Simulation summary

| formula | system | theory | remark | ⁴³Ca Fermi contact coupling [MHz] | anisotropic ⁴³Ca hyperfine constant b (A∥ = a + 2b) [MHz] |
|---|---|---|---|---|---|
| wurtzite aluminium nitride | pair made of Zn at the Al position and Ca at the Al position (Zn_Al–Ca_Al), charge +1, spin 3/2, about Cs symmetry, nucleus: Ca with 5 N at 2.19 to 2.74 Å, part of the defect, 2.22 Å from the atom with the most spin | PBEsol on HSE06 geometries | a state with opposed spins is lower; the ground state is unsure; the isotropic part lacks core polarization | 3.94 | 2.49 |